Computed values

Formula & Space group & Case & Theory & Remark & Result \\
\hline
Ru (ruthenium) & Fm-3m & Mo substituting for Ru at the (111) coherent twin boundary & r2SCAN meta-GGA & not checked against measurements; the reference site may not be converged & segregation energy at the site closest to the fault plane (negative = bound) -0.067 eV \\
substitutional Mg at the Ni site 0.7 Å below the Si-terminated NiSi2(111) surface & - & off-site relaxation of Mg & RPBE on rescaled rev-vdW-DF2 geometries & the same calculation in rev-vdW-DF2 missed its lab check on pure metals; reference state: metastable, as a structure with a displaced host atom lies lower & E_segr from a like site at 3.8 Å depth to this site (negative if exothermic) -1.90 eV \\
AlN (aluminum nitride) & P63mc & cadmium on an aluminum site at an I1-type (0001) stacking fault, charge state -1 & HSE06 on r2SCAN geometries & not checked against measurements & dopant segregation energy at the site closest to the fault plane, taken from the side of the polar fault with the lower dopant energy, negative values meaning segregation is favored 0.098 eV; minimum segregation energy over sites near the planar fault, for the side of the polar fault on which the defect has the lower energy, negative if bound to the fault -0.062 eV \\
W (tungsten) & Im-3m & nitrogen interstitial at a coherent twin boundary (CTB) lying on (112) & PBEsol on r2SCAN geometries & not checked against measurements; may not be converged with the cell's size & E_seg at the most favorable fault site, negative for attraction to the fault -1.733 eV \\
Ta (tantalum) & Im-3m & helium interstitial at a coherent twin boundary (CTB) lying on (112), translated along the interface relative to the ideal geometry & RPBE on r2SCAN geometries & not checked against measurements; may not be converged with the cell's size & E_seg at the most favorable fault site, negative for attraction to the fault 0.018 eV \\
SiC (silicon carbide) & P63mc & substitutional As on the C site at the (4,4) quadruple Shockley stacking fault on the (0001) plane, 4H polytype, Zhdanov notation read towards the Si face, charge state +1 & PBEsol on rescaled r2SCAN geometries (VASP) & not checked against measurements; uncertain by about 0.01 eV from the potential step across the fault & energy change on moving the guest from a bulk cubic site on its lower-energy side of the polar fault to the site nearest the fault plane (negative if bound) 0.135 eV; energy change on moving the guest from a bulk cubic site on its lower-energy side of the polar fault to the lowest-energy site near the fault (negative if bound) 0.113 eV \\
BN (boron nitride) & F-43m & In substituting for B at the (111) coherent twin boundary, rotation twin, q = 0 & r2SCAN meta-GGA & not checked against measurements & segregation energy at the site closest to the fault plane (negative = bound) -0.237 eV; ΔE_seg (most favorable site near the fault, negative = segregation favored) -0.333 eV; Δγ per 1% of sites (dilute random solution estimate) -8.7 mJ/m² \\
Al (aluminum) & Fm-3m & Al-site In at the energy barrier top for 1/6[11-2] shear on (111) & RPBE on r2SCAN geometries & not checked against measurements & segregation energy at the site closest to the fault plane (negative = bound) -0.105 eV \\
substitutional S at the Ir site 0.6 Å below the Si-terminated IrSi(011) surface & - & shortest axis b, longest axis c, sulfur relaxes out of the lattice site & BEEF-vdW on rescaled rev-vdW-DF2 geometries & the same calculation in rev-vdW-DF2 missed its lab check on pure metals; reference state: a whole plane shifted sideways, so it may depend on the slab's size & E_segr from a like site at 3.5 Å depth to this site (negative if exothermic) -1.82 eV \\
GaP (gallium phosphide) & F-43m & Zn substituting for Ga at the (111) coherent twin boundary, rotation twin, q = -1 & r2SCAN (VASP) & not checked against measurements; uncertain by about 0.005 eV from the potential step across the fault & dopant segregation energy at the site closest to the fault plane, taken from the side of the polar fault with the lower dopant energy, negative values meaning segregation is favored 0.003 eV; minimum segregation energy over sites near the planar fault, for the side of the polar fault on which the defect has the lower energy, negative if bound to the fault 0.001 eV \\
Rh (rhodium) & Fm-3m & Mg_Rh at the (111) intrinsic stacking fault & RPBE on r2SCAN geometries & not checked against measurements & segregation energy at the site closest to the fault plane (negative = bound) -0.169 eV \\
RuAl (ruthenium aluminide) & Pm-3m & Co substituting for Al at the (110) antiphase boundary, shift vector 1/2[1-11], laterally offset from the ideal fault structure & PBEsol on r2SCAN geometries & not checked against measurements; this method finds another magnetic state & segregation energy at the site closest to the fault plane (negative = bound) -0.263 eV \\
Zr (zirconium) & P63/mmc & interstitial carbon atom at an I₂-type stacking fault on (0001) & r2SCAN meta-GGA & not checked against measurements & E_seg at the most favorable fault site, negative for attraction to the fault -0.068 eV \\
Ir (iridium) & Fm-3m & S_Ir at the (111) intrinsic stacking fault & r2SCAN meta-GGA & not checked against measurements; a lower structure may be missing & segregation energy at the site closest to the fault plane (negative = bound) -0.383 eV \\
Ni_Pd in the outermost atomic layer of Pd(111) & - & - & rev-vdW-DF2 & this method missed its lab check on pure metals; magnetic, but relaxed without spin; reference state: magnetic, but relaxed without spin & E_segr from a like site at 4.5 Å depth to this site (negative if exothermic) 0.18 eV \\
GaSb & F-43m & Fe on Ga's site at the intrinsic stacking fault on (111), charge 0 & HSE06 on r2SCAN geometries & not checked against measurements; the cell has little or no gap & segregation energy at the site closest to the fault plane (negative = bound) -0.059 eV \\
CoSi(100) slab with one Hf atom substituted at the Co site 0.1 Å below its Co/Si-terminated surface & - & - & rev-vdW-DF2 & this method missed its lab check on pure metals & E_segr from a like site at 4.3 Å depth to this site (negative if exothermic) -1.89 eV \\
Pt (platinum) & Fm-3m & Pt-site Co at the energy barrier top for 1/6[11-2] shear on (111) & PBEsol on r2SCAN geometries & not checked against measurements & segregation energy at the site closest to the fault plane (negative = bound) 0.058 eV; ΔE_seg (most favorable site near the fault, negative = segregation favored) -0.028 eV \\
substitutional Br at the Si site 1.4 Å below the Si-terminated (011) surface of MnP-type RhSi & - & indices refer to a cell with b < a < c & r2SCAN+rVV10 on rescaled rev-vdW-DF2 geometries & the same calculation in rev-vdW-DF2 missed its lab check on pure metals; metastable, as the impurity lies over 1 eV lower away from the site; reference state: a whole plane shifted sideways, so it may depend on the slab's size & E_segr from a like site at 4.2 Å depth to this site (negative if exothermic) -0.21 eV \\
Mo & Im-3m & V on Mo's site at the coherent twin boundary on (112) & PBEsol on r2SCAN geometries & not checked against measurements & segregation energy at the site closest to the fault plane (negative = bound) 0.147 eV; ΔE_seg (most favorable site near the fault, negative = segregation favored) 0.087 eV \\
Si (silicon) & Fd-3m & Bi_Si at the (111) extrinsic stacking fault, charge state +1 & PBEsol on rescaled r2SCAN geometries (VASP) & not checked against measurements & segregation energy at the site closest to the fault plane (negative = bound) 0.009 eV; ΔE_seg (most favorable site near the fault, negative = segregation favored) -0.068 eV \\
substitutional Sb at the Nb site 0.7 Å below the Si-terminated NbSi2(10-12) surface & - & off-site relaxation of Sb & r2SCAN+rVV10 on rescaled rev-vdW-DF2 geometries & the same calculation in rev-vdW-DF2 missed its lab check on pure metals; reference state: metastable, as a structure with a displaced host atom lies lower & E_segr from a like site at 4.1 Å depth to this site (negative if exothermic) -3.97 eV \\
NiAl (nickel monoaluminide) & Pm-3m & Mg substituting for Al at the (112) antiphase boundary, one half-crystal displaced by 1/2[11-1] relative to the other & r2SCAN meta-GGA & not checked against measurements & segregation energy at the site closest to the fault plane (negative = bound) -0.157 eV \\
single Al-for-Ni substitution (site depth 0.7 Å) in Ni-terminated δ-Ni2Si(100) & - & shortest axis b, longest axis c, aluminum relaxes out of the lattice site & r2SCAN+rVV10 on rescaled rev-vdW-DF2 geometries & the same calculation in rev-vdW-DF2 missed its lab check on pure metals; reference state: a host atom moved far off its site & E_segr from a like site at 3.8 Å depth to this site (negative if exothermic) -0.52 eV \\